First-principles data

When cubic RuCuZn2 in Fm-3m is calculated with HSE (remark: without LO-TO splitting), the top zone-centre optical mode is 222 cm⁻¹.
When rhombohedral ordered InP0.25As0.5Sb0.25 in R3m is calculated with r²SCAN (remark: without LO-TO splitting), the top zone-centre optical mode is 309 cm⁻¹.
When inverse perovskite Sr3SnO (+1.6% uniaxial strain along [001], other dimensions held) is calculated with r²SCAN (remark: without LO-TO splitting), the top zone-centre optical mode is 251 cm⁻¹.
We ran r²SCAN on Ca2SbBr in P4/mmm (remark: without LO-TO splitting) and found that its top zone-centre optical mode is 203 cm⁻¹.
When cubic LiHfRhSn in F-43m is calculated with vdW-DF3-opt1 (remark: without LO-TO splitting), the top zone-centre optical mode is 390 cm⁻¹.
We ran HSE06+D3(BJ) on rhombohedral GeBiTe3 in R-3 (+4.5% uniaxial strain along [1-100], other dimensions held) (remark: without LO-TO splitting) and found that its top zone-centre optical mode is 300 cm⁻¹.
We ran vdW-DF-C09 on Ca3SeC3 in Cmmm (+0.5% uniaxial strain along [010]) (remark: without LO-TO splitting) and found that its top zone-centre optical mode is 1667 cm⁻¹.
We ran BEEF-vdW on SnGe3Si6 in Imm2 (-1.5% biaxial strain in the (100) plane) (remark: doubtful: differences from other cells or methods may come from unequal k-meshes, smearings or other settings; without LO-TO splitting) and found that its top zone-centre optical mode is 482 cm⁻¹.
When tetragonal ZrV2NbN4 in P4/mmm is calculated with SevenNet-0 (machine-learned potential) (remark: not the ground state; without LO-TO splitting), the top zone-centre optical mode is 564 cm⁻¹.
We ran GFN1-xTB (tight binding) on trigonal ordered W0.75Mo0.25S1.25Se0.75 in P3m1 (+0.8% uniaxial strain along [11-20]) (remark: doubtful: it relaxed to a cell whose proportions differ from the given one's by over 8%; without LO-TO splitting) and found that its top zone-centre optical mode is 421 cm⁻¹.
When CsRbGeCl4 in I4mm (+2% uniaxial strain along [110]) is calculated with PET-MAD-S 1.6 (machine-learned potential) (remark: without LO-TO splitting), the top zone-centre optical mode is 203 cm⁻¹.
We ran r²SCAN on trigonal ordered LiSe0.75S0.25 in P3m1 (remark: without LO-TO splitting) and found that its top zone-centre optical mode is 357 cm⁻¹.